Computed values

We ran r2SCAN+rVV10 on GeBi4Te7 (space group No. 164) (-2% biaxial strain parallel to (0001)) (remark: without LO-TO splitting) and found that its top optical phonon is 159 cm⁻¹.
When NbCo5 (space group No. 65) (in the unit cell of NbIr5) is calculated with HSE06 (remark: doubtful: the cell isn't fully relaxed), the net moment is 1.57 μB per atom.
When Ca2AlBiO6 (space group No. 87) is calculated with HSE06, the computed smallest direct gap is 3.054 eV.
When Zn2ZrN2 (space group P-3m1) (on the lattice of Mg2ZrN2) is calculated with HSE06, the density of states within about 0.2 eV of the Fermi level is 0.083 states/eV per atom.
We ran PBEsol+SOC on Mg5SeTe4 (space group I-4m2) (-1% biaxial strain in the (001) plane) and found that its energy relative to the unstrained cell is 0.684 meV/atom and its mean in-plane stress, positive in tension is -0.348 GPa.
When Zn2ZrO4 (space group No. 227) is calculated with vdW-DF3-opt2 (remark: doubtful), the hole mass (harmonic mean over directions) is 1.274 m_e.
We ran PBEsol on Ni3AgN (space group No. 221) and found that its volume is 10.7 Å³ per atom.
When RhAsSe (space group P213) is calculated with PBEsol, the volume is 17.3 Å³ per atom.
When Sc2TiInN (space group No. 123) is calculated with HSE06, the computed band gap is 0.00 eV.
When Ba2MgSbO6 (space group No. 225) is calculated with SevenNet-0 (machine-learned potential) (remark: without LO-TO splitting), the top optical phonon is 631 cm⁻¹.
We ran PBEsol on HfZr3Cu2 (space group No. 99) (in the unit cell of HfZr3Au2) and found that its density of states within about 0.2 eV of the Fermi level is 0.651 states/eV per atom.
When Na2Pb2S3 (space group C2/m) (+1.5% uniaxial strain along [001]) is calculated with r2SCAN+rVV10+SOC, the volume is 28.1 Å³ per atom.
We ran HSE06 on ScRh3B2 (space group No. 191) and found that its density of states within about 0.4 eV of the Fermi level is 0.299 states/eV per atom.
When CdHg2ZnTe4 (space group P-4m2) (+2% biaxial strain in the (110) plane, other dimensions held) is calculated with PET-OMat-S (machine-learned potential), the energy relative to the unstrained cell is 6.142 meV/atom and the mean in-plane stress, positive in tension is 1.370 GPa.
We ran rVV10 on YZnAsS (space group No. 166) (in the unit cell of YZnPS) (remark: without LO-TO splitting) and found that its top optical phonon is 286 cm⁻¹.
We ran r2SCAN on ZrIrSi (space group No. 62) and found that its bulk modulus is 216 GPa.